Simulation summary

GGA-PBEsol predicts that neutral indium on the gallium site in ordered In0.6Ga0.4N (#44) (30-atom cell) has a calculated gap between filled and empty levels of 0.085 eV.

GGA-PBEsol gives a substitutional phosphorus impurity at the sulfur site (site 2 of 3) in AgLa3S7Sn (#173) (1 in 14) a calculated gap between filled and empty levels of 0.000 eV.

LDA gives Hg substituting for In in In2S2Se (C2/c) (1 in 12) a calculated gap between filled and empty levels of 0.000 eV.

GGA-PBEsol gives a substitutional lutetium impurity at the strontium site in antiperovskite OSnSr3 (4.17% Lu) a calculated gap between filled and empty levels of 0.000 eV.

r2SCAN+D3(BJ) predicts that Cl substituting for S (site 5 of 6) in Mo2SnS6 (P3m1) (1 in 24) has a calculated gap between filled and empty levels of 0.000 eV.

r2SCAN+D3(BJ) gives ordered HfS1.25Te0.75 (#6) a calculated gap between filled and empty levels of 0.000 eV.

HSE gives a neutral germanium monovacancy (site 7 of 10) in Ge5Sn (#156) (48-atom cell) (remark: doubtful: the moment doesn't fit the electron count, so bands are partly filled on this k-mesh) a calculated gap between filled and empty levels of 0.000 eV, a net spin moment of the cell of 1 μB and a largest spin moment on one atom of 0.113 μB.

DD-PBE0 gives a neutral bromine monovacancy in Br2O5Sb4 (#14) (44-atom cell) a calculated gap between filled and empty levels of 1.985 eV, a net spin moment of the cell of 1 μB and a largest spin moment on one atom of 0.151 μB.

HSE gives a substitutional indium impurity at the tin site in AsSbSnZn (#24) (1 in 8) a calculated gap between filled and empty levels of 0.000 eV.

GGA-PBEsol predicts that neutral indium on the arsenic site (site 2 of 2) in As3In6P2Sb (#115) (24-atom cell) has a calculated gap between filled and empty levels of 0.000 eV.

PBE0 gives a substitutional mercury impurity at the silver site in AgNO3 (#167) (1 in 6) a calculated gap between filled and empty levels of 1.727 eV, a net spin moment of the cell of 1 μB and a largest spin moment on one atom of 0.388 μB.

r²SCAN gives Co substituting for Ge in stannite Cu2ZnGeSe4 (I-42m) (1 in 4) (remark: doubtful: the moment doesn't fit the electron count, so bands are partly filled on this k-mesh) a calculated gap between filled and empty levels of 0.000 eV.

PBE0-1/3 gives a neutral rhodium monovacancy in BaF12Rh2 (#2) (30-atom cell) a calculated gap between filled and empty levels of 1.865 eV, a net spin moment of the cell of 9 μB and a largest spin moment on one atom of 1.255 μB.

DD-RSH-CAM predicts that a substitutional silver impurity at the tungsten site in hexagonal O3W (#191) (16.7% Ag) (remark: doubtful: a hybrid seldom loses a moment, so this one has probably kept a false state from its start) has a calculated gap between filled and empty levels of 0.000 eV, a net spin moment of the cell of 0.000 μB and a largest spin moment on one atom of 0.000 μB.

vdW-DF3-opt2 predicts that a substitutional cadmium impurity at the gallium site in Al3As2GaSb2 (#156) (1 in 4) has a calculated gap between filled and empty levels of 0.000 eV.

GGA-PBEsol predicts that a neutral Cd-on-Sb antisite in RaCdSbF (P4/nmm) (32-atom cell) (remark: doubtful: the moment doesn't fit the electron count, so bands are partly filled on this k-mesh) has a calculated gap between filled and empty levels of 0.000 eV.

GGA-PBEsol gives Cu6MnWSe8 (P-4m2) a calculated gap between filled and empty levels of 0.000 eV.

HSE gives a substitutional selenium impurity at the bromine site (4-fold site) in Br2ClRb (#2) (1 in 12) a calculated gap between filled and empty levels of 1.782 eV, a net spin moment of the cell of 1 μB and a largest spin moment on one atom of 0.461 μB.

GGA-PBEsol predicts that O6PdPt2Sr (#65) has a calculated gap between filled and empty levels of 0.000 eV.

HSE predicts that AsAuCa (#186) has a calculated gap between filled and empty levels of 0.164 eV.

SCAN gives Fe substituting for Mg in MgAl2O4 (Cmcm) (1 in 6) a calculated gap between filled and empty levels of 1.140 eV.

r2SCAN+rVV10 predicts that a neutral barium self-interstitial in Ba4C2CuNaO10 (#121) (36-atom cell) has a calculated gap between filled and empty levels of 0.719 eV.

HSE predicts that a neutral H interstitial in Mo3VS6Se2 (P-6m2) (36-atom cell) has a calculated gap between filled and empty levels of 0.000 eV.

rVV10 gives F substituting for O (2-fold site) in CuSO3 (C2/m) (1 in 18) a calculated gap between filled and empty levels of 0.000 eV.